Ti2SiGe (space group C2/m), neutral Si-on-Ti antisite, 28-atom cell / r2SCAN meta-GGA (remark: doubtful: the cell's symmetry or starting geometry may have kept it from a lower structure) / average outward breathing displacement of the defect's nearest neighbours 0.021 Å / largest atomic shift in the host crystal 0.271 Å
TaNbC (space group #156), neutral vacant tantalum site, 27-atom cell / DFT (PBEsol) / average outward breathing displacement of the defect's nearest neighbours 0.079 Å / largest atomic shift in the host crystal 0.079 Å
ScAlO3 (space group #161), neutral vacant aluminum site, 40-atom cell / DFT (PBE) / average outward breathing displacement of the defect's nearest neighbours 0.193 Å / largest atomic shift in the host crystal 0.316 Å
Ga3Al3N5P (space group P3m1), neutral Ga vacancy (site 1 of 3), 36-atom cell / r2SCAN meta-GGA / average outward breathing displacement of the defect's nearest neighbours 0.333 Å / largest atomic shift in the host crystal 0.383 Å
Mo3CrN4 (space group #164), neutral vacant chromium site, 32-atom cell / DFT (PBEsol) / average outward breathing displacement of the defect's nearest neighbours 0.044 Å / largest atomic shift in the host crystal 0.083 Å
antifluorite Mg2Ge, neutral vacant magnesium site, 24-atom cell / DFT (PBEsol) / average outward breathing displacement of the defect's nearest neighbours 0.034 Å / largest atomic shift in the host crystal 0.127 Å
Cu6As2P3Br3 (space group R3), neutral Br-on-As antisite (site 2 of 2), 28-atom cell / DFT (PBE) / average outward breathing displacement of the defect's nearest neighbours 0.159 Å / largest atomic shift in the host crystal 0.903 Å
MoNbS2Se2 (space group #187), neutral vacant molybdenum site, 24-atom cell / PBE+D3(BJ) / average outward breathing displacement of the defect's nearest neighbours 0.054 Å / largest atomic shift in the host crystal 0.069 Å